DFT results

PET-MAD-S 1.6 (machine-learned potential) run on SrZn2F6 (space group P-31m), (11-20) surface, 5.3 Å film finished: surface energy σ = 0.53 J m⁻²
MACE-MPA-0 (machine-learned potential) run on triclinic copper niobium oxide (Cu3Nb2O8) (space group P-1), (001) surface plane, 11.5-Å-thick slab (remark: not the ground state) finished: surface energy σ = 0.70 J m⁻²
MACE-MPA-0 (machine-learned potential) run on trigonal magnesium zinc oxide (MgZn2O3) (space group P-3m1), (11-20) surface plane, 9.0-Å-thick slab finished: surface energy σ = 1.57 J m⁻²
r2SCAN run on Sc4IrCu2Zn (space group R-3m), (10-10) surface, 6.6 Å film finished: surface energy σ = 1.64 J m⁻²
HSE06 run on Ga4N2PAs (space group Cm), (010) surface, 8.8 Å film (remark: doubtful: it includes the strain energy of another functional's geometry) finished: surface energy σ = 0.09 J m⁻²
PET-OMat-S (machine-learned potential) run on orthorhombic AlGa2PAs2(010) surface (space group Imm2), 11.9-Å-thick slab finished: surface energy σ = 0.56 J m⁻²
r2SCAN run on monoclinic Rb2TeO2F4(110) surface (space group C2/m), 15.6-Å-thick slab finished: surface energy σ = 0.21 J m⁻²
HSE12s run on Y6GeTe3Se2 (space group C2/m), (010) surface, 18.6 Å film (remark: doubtful: it includes the strain energy of another functional's geometry) finished: surface energy σ = 0.80 J m⁻²
SevenNet-l3i5 (machine-learned potential) run on trigonal Ti3TaNb2Ru6 intermetallic (space group P-3m1), (10-10) surface plane, 3.8-Å-thick slab finished: surface energy σ = 2.16 J m⁻²
SCAN+rVV10 run on trigonal lithium barium calcium phosphide (Li2BaCaP2) (space group P-3m1), (11-20) surface plane, 6.6-Å-thick slab (remark: doubtful: it includes the strain energy of another functional's geometry) finished: surface energy σ = 0.90 J m⁻²
LDA run on tetragonal MnBaPF(100) surface (space group P4/nmm), 7.9-Å-thick slab (remark: doubtful: it includes the strain energy of another functional's geometry) finished: surface energy σ = 0.62 J m⁻²
r2SCAN+SOC run on tetragonal Ti4Pd intermetallic (space group I4/mmm), (001) surface plane, 8.5-Å-thick slab finished: surface energy σ = 1.70 J m⁻²
MS0 run on orthorhombic ZrAsS(100) surface (space group Immm), 7.2-Å-thick slab (remark: doubtful: it includes the strain energy of another functional's geometry) finished: surface energy σ = 1.25 J m⁻²
LDA run on trigonal KGeVCl6(11-20) surface (space group P312), 13.0-Å-thick slab (remark: doubtful: it includes the strain energy of another functional's geometry) finished: surface energy σ = 0.27 J m⁻²
vdW-DF3-opt1 run on cubic Zr2C (space group Fd-3m), (001) surface, 4.7 Å film (remark: doubtful: it includes the strain energy of another functional's geometry) finished: surface energy σ = 1.92 J m⁻²
HISS+SOC run on cubic MgYHgTl intermetallic (space group F-43m), (110) surface plane, 10.2-Å-thick slab (remark: doubtful: it includes the strain energy of another functional's geometry) finished: surface energy σ = 0.79 J m⁻²
r2SCAN run on monoclinic Ti2CuAl intermetallic (space group P2_1/m), (001) surface plane, 22.5-Å-thick slab finished: surface energy σ = 2.55 J m⁻²
PBEsol run on tetragonal Mo4Cr3 intermetallic (space group I4/mmm), (100) surface plane, 7.5-Å-thick slab finished: surface energy σ = 3.43 J m⁻²
LDA run on Zr2PtGe (space group P21/m), (010) surface, 3.9 Å film (remark: doubtful: it includes the strain energy of another functional's geometry) finished: surface energy σ = 2.13 J m⁻²
HSE06 run on purple plague (AuAl2) (space group Fm-3m), (311) surface, 16.3 Å film (remark: doubtful: it includes the strain energy of another functional's geometry) finished: surface energy σ = 1.63 J m⁻²
r2SCAN run on tetragonal Hf2TaRu intermetallic (space group P4/mmm), (110) surface plane, 4.5-Å-thick slab finished: surface energy σ = 2.01 J m⁻²
LDA run on monoclinic Sn2Pb2SeTe3(100) surface (space group C2/m), 21.8-Å-thick slab (remark: doubtful: it includes the strain energy of another functional's geometry) finished: surface energy σ = 0.60 J m⁻²
r2SCAN run on orthorhombic palladium telluride (Pd4Te) (space group Fdd2), (010) surface plane, 6.6-Å-thick slab (remark: doubtful: it includes the strain energy of another functional's geometry) finished: surface energy σ = 1.05 J m⁻²
r2SCAN run on hexagonal Ga3Bi intermetallic (space group P6_3/mmc), (0001) surface plane, 9.2-Å-thick slab finished: surface energy σ = 0.41 J m⁻²
PET-OMat-S (machine-learned potential) run on monoclinic cesium thallium chloride (Cs2Tl3Cl5) (space group C2/m), (100) surface plane, 6.7-Å-thick slab finished: surface energy σ = 0.16 J m⁻²
r2SCAN run on layered perovskite VSr2O4(100) surface, 7.6-Å-thick slab finished: surface energy σ = 1.11 J m⁻²
HISS run on Ba3Pd2Cu2 (space group C2/m), (010) surface, 4.4 Å film (remark: doubtful: it includes the strain energy of another functional's geometry) finished: surface energy σ = 0.51 J m⁻²
EAM (force field) run on rhombohedral Fe4Ni intermetallic (space group R-3m), (0001) surface plane, 10.0-Å-thick slab finished: surface energy σ = 1.45 J m⁻²
PBEsol run on orthorhombic gold tin antimonide (AuSn4Sb3) (space group Pmn2_1), (010) surface plane, 8.0-Å-thick slab finished: surface energy σ = 0.36 J m⁻²
r2SCAN run on tetragonal Ni6SbTe2(100) surface (space group I4mm), 5.6-Å-thick slab (remark: doubtful: the cells may differ in a second way, such as a distortion that only some of them made, so their differences needn't come from the stated change) finished: surface energy σ = 1.11 J m⁻²
HSE06 run on cubic strontium rhodium arsenide (SrRhAs) (space group P2_13), (001) surface plane, 6.5-Å-thick slab (remark: doubtful: it includes the strain energy of another functional's geometry) finished: surface energy σ = 1.02 J m⁻²
PBEsol run on rhombohedral sodium lutetium chloride (Na3LuCl6) (space group R-3), (10-10) surface plane, 8.1-Å-thick slab finished: surface energy σ = 0.24 J m⁻²